- OH adsorbate on Rh(111) precovered with acetylacetonate (acac) at an areal density of 1.9 nm⁻², 1.57 nm² cell, acac: acetylacetonate: RPBE//rev-vdW-DF2 (remark: the same calculation in rev-vdW-DF2 missed its lab check on clean surfaces; the clean surface's cell may differ in width) ΔΔE_ads vs. clean surface (positive = weaker binding) -0.10 eV
- Ir(EtCp)(chd) adsorbed on Ir(211) precovered with 1.6 (EtCp) per nm², 1.82 nm² cell, chd: 1,3-cyclohexadiene: optB88-vdW//rev-vdW-DF2 (remark: the same calculation in rev-vdW-DF2 missed its lab check on clean surfaces; it binds differently on the clean surface) ΔΔE_ads vs. clean surface (positive = weaker binding) 1.93 eV
- Al(CH3)3 adsorbed on Al-terminated θ-CuAl2(001) precovered with 2.2 hfac per nm², 1.83 nm² cell, hfac: hexafluoroacetylacetonate: r2SCAN+rVV10//rev-vdW-DF2 (remark: the same calculation in rev-vdW-DF2 missed its lab check on clean surfaces; the layer rearranges into a lower form than its reference; the search may have missed a lower arrangement of the layer; the clean surface's cell may differ in width; it binds differently on the clean surface) ΔΔE_ads vs. clean surface (positive = weaker binding) 0.50 eV
- NH2 on ethylbenzene-modified Ru(0001) (1.3 ethylbenzene molecules nm⁻²), 1.59 nm² cell, PhEt: ethylbenzene: optB88-vdW//rev-vdW-DF2 (remark: the same calculation in rev-vdW-DF2 missed its lab check on clean surfaces; the clean surface's cell may differ in width) ΔΔE_ads vs. clean surface (positive = weaker binding) 0.16 eV
- AlH3(N(CH3)3) adsorbed on Al/Ni-terminated NiAl(110) precovered with 1.2 iPr-amd per nm², 1.64 nm² cell, iPr-amd: N,N'-diisopropylacetamidinate: rev-vdW-DF2 (remark: this method missed its lab check on clean surfaces; the clean surface's cell may differ in width) ΔΔE_ads vs. clean surface (positive = weaker binding) 0.31 eV
- MoO2Cl2* on CH3-precovered Mo(110), 7.1 CH3 nm⁻², 1.12 nm² of surface per periodic cell: optB88-vdW//rev-vdW-DF2 (remark: the same calculation in rev-vdW-DF2 missed its lab check on clean surfaces; it may split as it lands) ΔΔE_ads vs. clean surface (positive = weaker binding) 2.17 eV
- Co(cyclo[CCHCHCHCH]) adsorbed on Si-terminated CoSi2(111) precovered with 2.0 Co(Cp) per nm², 1.49 nm² of surface per periodic cell: RPBE//rev-vdW-DF2 (remark: the same calculation in rev-vdW-DF2 missed its lab check on clean surfaces; the clean surface's cell may differ in width) ΔΔE_ads vs. clean surface (positive = weaker binding) 0.56 eV
- SiH2Cl adsorbed on the Ni/Si-terminated (111) surface of NiSi at an acetylacetonate precoverage of 1.9 nm⁻², 1.54 nm² cell, acac: acetylacetonate: RPBE//rev-vdW-DF2 (remark: the same calculation in rev-vdW-DF2 missed its lab check on clean surfaces; the clean surface's cell may differ in width) ΔΔE_ads vs. clean surface (positive = weaker binding) 0.43 eV
- MoCl5 on the Si-terminated tetragonal MoSi2(112) surface at an initial H coverage of 7.3 atoms/nm², 1.24 nm² of surface per periodic cell: optB88-vdW//rev-vdW-DF2 (remark: the same calculation in rev-vdW-DF2 missed its lab check on clean surfaces; the layer rearranges into a higher form than its reference, and a lower one may exist; it may split as it lands; an adsorbed state may be short-lived; it binds differently on the clean surface) ΔΔE_ads vs. clean surface (positive = weaker binding) 1.08 eV